First-principles data

We ran PBEsol on CdZnSr4As4 (Cm, No. 8) (on the lattice of Ca4ZnCdAs4) (remark: doubtful) and found that its average high-frequency dielectric constant is 10.96 and its zero-frequency electronic refractive index (directional average) is 3.311. When SrBaCl2Br2 (P4mm, No. 99) is calculated with PBEsol, the average high-frequency dielectric constant is 3.243, the zero-frequency electronic refractive index (directional average) is 1.801 and the ne − no is -0.005. We ran PBEsol on Zn2CdMgSe4 (P3m1, No. 156) (remark: doubtful) and found that its average high-frequency dielectric constant is 6.742, its average κL at 300 K is 5.815 W m-1 K-1, its basal-plane (⊥ c) lattice thermal conductivity at T = 300 K is 6.562 W m-1 K-1, its lattice thermal conductivity κL along c at 300 K is 4.320 W m-1 K-1, its κl,avg (300 K, no isotope scattering) is 6.000 W m-1 K-1 and its zero-frequency electronic refractive index (directional average) is 2.596. When AlAgSeTe (I2_12_12_1, No. 24) is calculated with PBEsol (remark: doubtful), the average high-frequency dielectric constant is 8.337 and the zero-frequency electronic refractive index (directional average) is 2.887.